Calculated properties

Within r2SCAN+rVV10, Cu4Lu (I4/m) (on the lattice of LuAg4) is found to have a calculated electronic band gap of 0.00 eV.

Zn3CdSe2Te2 (R3m) was studied in AM05, where its calculated electronic band gap equals 0.52 eV.

InGa5P2Sb4 (P3m1) (at 3 GPa) was studied in SG4, where its calculated electronic band gap equals 0.00 eV.

YSeCl (Pmmn) was studied in LMBJ, where its calculated electronic band gap equals 3.06 eV.

Pb2GeO4 (I4/mmm) (at 16 GPa) was studied in HSE06, where its calculated electronic band gap equals 2.45 eV.

Within HSEsol, Bi2ZnHf6 (P-62m) is found to have a calculated electronic band gap of 0.00 eV.

SnHfO4 (Pm) was studied in QSGW (remark: doubtful: the cells may differ in a second way, such as a distortion that only some of them made, so their differences needn't come from the stated change), where its calculated electronic band gap equals 4.68 eV.

Within r2SCANh, AgPO3 (R-3) is found to have a calculated electronic band gap of 2.51 eV.

Within optB88-vdW, Sn2ZrHfS8 (P2/m) (remark: doubtful: the gap is so narrow that the bands may be crossed or inverted) is found to have a calculated electronic band gap of 0.12 eV.

Within LDA, Pd8Mo (I4/mmm) is found to have a calculated electronic band gap of 0.00 eV.

β-GaSe (+1% uniaxial strain along [0001]) was studied in B3LYP, where its calculated electronic band gap equals 2.28 eV. Experiment gives unstrained GaSe (hexagonal, P63/mmc) a band gap of 2.04 eV.

Within HSE06, monoclinic BiBaO3 (C2/m) (+3% uniaxial strain along [001], other dimensions held) is found to have a calculated electronic band gap of 0.94 eV.

Sn2Zn3Se2Te3 (C2/m) was studied in r2SCAN, where its calculated electronic band gap equals 0.00 eV.

Within HSE06, orthorhombic tridymite (SiO2) (C222_1) (+5.4% shear strain between [001] and [100]) is found to have a calculated electronic band gap of 7.36 eV. In the lab, unstrained SiO2 (quartz, P3121) shows a band gap of 9.0 eV (approximate).

GaBN2 (Aem2) (at 4 GPa) was studied in GW (G0W0 from PBE), where its calculated electronic band gap equals 3.42 eV.

Within LDA (VWN), GaAs (P63/mmc) is found to have a calculated electronic band gap of 0.00 eV. Experiment gives GaAs (phase not stated) a band gap of 1.4 eV (direct, absorption edge).

TaLaMg2O6 (R-3) (+2% uniaxial strain along [11-20]) was studied in HSE06, where its calculated electronic band gap equals 5.77 eV.

CuK2C2O6 (Fdd2) (at 3 GPa) was studied in GW (G0W0 from r2SCAN), where its calculated electronic band gap equals 4.73 eV.

Within HSE06+D3, C6H8O4 (P1) (+3.6% biaxial strain in the (010) plane, other dimensions held) is found to have a calculated electronic band gap of 5.01 eV.

Al3Cu3Rh (R3m) was studied in HISS, where its calculated electronic band gap equals 0.00 eV.

Within HISS, TaTi3C3 (Cmcm) is found to have a calculated electronic band gap of 0.00 eV.

Within HSEsol, TiCoPtZn (F-43m) (remark: not the ground state) is found to have a calculated electronic band gap of 0.00 eV.

Zn6RuFe (Cmcm) (+2.25% shear strain between [010] and [001]) was studied in PBEsol+DMFT, where its calculated electronic band gap equals 0.00 eV.

Cr3NiP4 (P-1) was studied in MS-B86bl (remark: not the ground state), where its calculated electronic band gap equals 0.00 eV.